Within r2SCAN, CmO2 in Fm-3m is found to have an incompressibility of 166 GPa.

La3YSb4Te4 in No. 6 was studied in r²SCAN+rVV10, where its incompressibility equals 59 GPa.

Ni2GeO4 in Fd-3m was studied in r²SCAN+U+rVV10, where its incompressibility equals 213 GPa. Experiment gives Ni2GeO4 (Fd-3m) a bulk modulus of 203 GPa.

Within r²SCAN+rVV10, AgBi4Cu3O4Se4 in P-42m is found to have an incompressibility of 89 GPa.

V2ReMn in No. 225 was studied in r2SCAN, where its incompressibility equals 162 GPa.

Ti2SiO5 in No. 141 was studied in r2SCAN, where its incompressibility equals 186 GPa.

Within r2SCAN, TmFe4Si2 in Pnnm is found to have an incompressibility of 142 GPa.

Within r2SCAN, TiPt8 in No. 139 is found to have an incompressibility of 266 GPa.

Within r2SCAN, Mg5Al7O16 in P2/m is found to have an incompressibility of 188 GPa.

Within r2SCAN, Mg3Rh4Al in No. 166 is found to have an incompressibility of 148 GPa.

wurtzite-derived Mg2SbN3 in No. 36 was studied in r2SCAN, where its incompressibility equals 125 GPa.

Co2Pd3 in R-3m was studied in r2SCAN, where its incompressibility equals 176 GPa.

Ti3O5 in No. 12 was studied in r2SCAN, where its incompressibility equals 188 GPa.

Within PBEsol, CuBe in R-3m is found to have an incompressibility of 151 GPa.

Within r2SCAN, Nb3SiO6F6 in No. 229 is found to have an incompressibility of 167 GPa.

Within PBEsol, TaO in No. 221 is found to have an incompressibility of 284 GPa.

Within r2SCAN, Hf3WN6 in No. 206 is found to have an incompressibility of 249 GPa.

Within r2SCAN, BaReOs3Si4 in No. 6 is found to have an incompressibility of 187 GPa.

Within r2SCAN, Ga2OF4 in P21/c is found to have an incompressibility of 100 GPa.

Within r²SCAN+U, Ag2CuO4 in No. 4 is found to have an incompressibility of 85 GPa.

Ta2Nb4InSb in No. 47 was studied in r2SCAN, where its incompressibility equals 176 GPa.

Zr2NbTe7 in No. 139 was studied in r²SCAN+rVV10, where its incompressibility equals 87 GPa.

Within r2SCAN, Sr2Pd2Al in Immm is found to have an incompressibility of 51 GPa.

K6MgAu8 in Immm was studied in r²SCAN+rVV10, where its incompressibility equals 40 GPa.

Within PBEsol, ScHf3Be4Ge4 in No. 187 is found to have an incompressibility of 134 GPa.

ScSe2S in No. 63 was studied in r²SCAN+rVV10, where its incompressibility equals 62 GPa.

L12 Co3Pt was studied in r2SCAN, where its incompressibility equals 208 GPa.

Zr2B2N in No. 187 was studied in r2SCAN, where its incompressibility equals 250 GPa.

Within r²SCAN+rVV10, HfTeSe in P63mc is found to have an incompressibility of 30 GPa.

KMgPO4 in No. 4 was studied in r2SCAN, where its incompressibility equals 42 GPa.

Within r2SCAN, Ac3C4 in No. 65 is found to have an incompressibility of 77 GPa.

Within r2SCAN, K2Pd in No. 139 is found to have an incompressibility of 14 GPa.